{"formula": "SnGa₄S₄", "sg": "Pa3̄, cubic", "case": "(100) face", "xc": "DFT (r2SCAN)", "surface energy [J/m²]": 0.65}
{"formula": "BeAu₂", "sg": "Pnnm, orthorhombic", "case": "(101) face", "xc": "DFT (r2SCAN)", "surface energy [J/m²]": 0.81}
{"formula": "V₂CH", "sg": "P3m1, trigonal", "case": "(0001) face", "xc": "DFT (r2SCAN)", "surface energy [J/m²]": 1.94}
{"formula": "Sr2MgBi2", "sg": "Cmc21", "case": "(130) surface", "xc": "r2SCAN+rVV10", "surface energy [J/m²]": 0.65}
{"formula": "Ti7GeO16", "sg": "Pmmm", "case": "(010) surface", "xc": "DFT (r2SCAN)", "surface energy [J/m²]": 0.95}
{"formula": "WCrNi₂O₈", "sg": "P2, monoclinic", "case": "(010) face", "xc": "DFT (r2SCAN)", "remark": "may be polar", "surface energy [J/m²]": 0.61}
{"formula": "ZnCd₂BeAs₈", "sg": "P1̄, triclinic", "case": "(010) face", "xc": "r2SCAN+rVV10", "surface energy [J/m²]": 0.65}
{"formula": "Bi₂Ga₂NaKSb₆", "sg": "Pmn2₁, orthorhombic", "case": "(001) face", "xc": "r2SCAN+rVV10", "remark": "may be polar", "surface energy [J/m²]": 0.51}
{"formula": "Ag2Al7", "sg": "P-31m", "case": "(2-1-11) surface", "xc": "DFT (r2SCAN)", "surface energy [J/m²]": 0.80}
{"formula": "InCd₃Ag₃", "sg": "Ama2, orthorhombic", "case": "(011) face", "xc": "DFT (PBEsol)", "surface energy [J/m²]": 0.79}
{"formula": "Cu₃LaSr₂O₇", "sg": "Pmmm, orthorhombic", "case": "(103) face", "xc": "DFT (r2SCAN)", "surface energy [J/m²]": 0.83}
{"formula": "chalcopyrite-type CuPN₂", "case": "(112) face", "xc": "r2SCAN+rVV10", "remark": "may be polar", "surface energy [J/m²]": 1.89}
{"formula": "Sn₃Ba₄SbO₁₂", "sg": "Im3̄m, cubic", "case": "(110) face", "xc": "DFT (PBEsol)", "surface energy [J/m²]": 0.98}
{"formula": "Pb3La2Sn3S12", "sg": "Pmc21", "case": "(120) surface", "xc": "r2SCAN+rVV10", "remark": "perhaps lowered by a distortion", "surface energy [J/m²]": 0.65}
{"formula": "Cu3GeS4", "sg": "Pmn21", "case": "(230) surface", "xc": "r2SCAN+rVV10", "surface energy [J/m²]": 0.63}
{"formula": "skutterudite Ge₃Ir₂Se₃", "case": "(0001) face", "xc": "DFT (r2SCAN)", "surface energy [J/m²]": 1.04}